K6Si2O7 (space group P21/c), Cl substituting for O (site 3 of 4), 1 in 14 / PBE+D3 (remark: doubtful: it includes the strain energy of another functional's geometry) / substitution energy 3.63 eV
(100) orthorhombic Fe2Co surface (space group Fmmm, #69), 4.2 Å film / DFT (PBEsol) / density of states within about 0.2 eV of the Fermi level 1.431 states/eV per atom / spin polarisation near the Fermi level -70.97 % / largest spin moment on one atom 2.921 μB
PtS2 (space group P-3m1), sheet, 1 layer / PET-OMAD-S (machine-learned potential) (remark: doubtful: it includes the strain energy of another functional's geometry) / formation energy -0.42 eV/atom
(100) tetragonal TiMoN surface (space group I-4m2, #119), 8.5 Å film / DFT (LDA) (remark: doubtful: it includes the strain energy of another functional's geometry) / surface energy 2.36 J/m2
RuCuAl4 (space group I422), (100) surface, 11.9 Å film / vdW-DF-C09 / density of states within about 0.2 eV of the Fermi level 0.506 states/eV per atom
(001) monoclinic NiNbO4 surface (space group P2/c, #13), 7.5 Å film / DFT (r2SCAN) / mean distance to the nearest neighbour 1.862 Å / distance between the film's outermost nuclei 6.880 Å / shortest distance between two atoms 1.829 Å
(110) orthorhombic ordered Hf0.5Ti0.5GeSi surface (space group F222, #22), 8.7 Å film / DFT (PBE) / density of states within about 0.2 eV of the Fermi level 0.538 states/eV per atom
trigonal InSc3Al2N6 (space group P3m1, #156), Fe substituting for Sc (site 2 of 3), 1 in 9 / DFT (PBE) / lattice constant a 3.402 Å / lattice constant c 15.94 Å / mean distance from the doped site to its 4 nearest neighbours 1.970 Å / change in volume per atom -1.257 %